Simulation summary

Calculations on the (110) cubic FeMn2As surface (F-43m) (d_slab = 4.0 Å) with PBEsol+SOC yield a work function of 4.13 eV.
Calculations on the (10-10) rhombohedral CuAu3 surface (R-3m) (d_slab = 8.2 Å) with r2SCAN yield a work function of 5.06 eV.
Calculations on a (110) surface slab of Ag7Pt3 (≈9-Å-thick layer, film plane {111} in the underlying cubic frame, outermost Ag exchanged for Au) with PBEsol yield a work function of 5.39 eV.
Calculations on a (10-10) surface slab of AgZr2Sc6 (~15 Å thick, indexed on the ordered crystal's axes, outermost Sc replaced by Hf) with HSE06 yield a work function of 3.85 eV.
With rev-vdW-DF2, we obtain for the (101) tetragonal PtRh surface (P4/nmm) (d_slab = 10.2 Å) a work function of 5.48 eV.
With HSE06, we obtain for the (100) tetragonal Sn2In4Au3 surface (I-4m2) (d_slab = 4.6 Å) a work function of 4.13 eV.
With r2SCAN, we obtain for the (110) tetragonal Ni3PdPtFe5 surface (P4mm) (d_slab = 3.7 Å) a work function of 4.70 eV.
Calculations on the (010) monoclinic Ta3Zr2Ge4 surface (P2_1/c) (d_slab = 13.9 Å) with optB86b-vdW yield a work function of 3.88 eV.
With HSE06, we obtain for the (10-10) hexagonal In3AuCa3Ge2 surface (P-62m) (d_slab = 19.0 Å) (remark: doubtful) a work function of 3.18 eV.
With PBEsol, we obtain for the (010) surface of Ca2Pt2In (C2/c) (8.5 Å film) a work function of 3.39 eV.
With HSE06, we obtain for the (10-10) β-diniobium carbide surface (P-31m) (d_slab = 10.9 Å) a work function of 3.48 eV.
Calculations on the (110) surface of BaZn (Pm-3m) (11.3 Å film) with PBEsol yield a work function of 2.54 eV.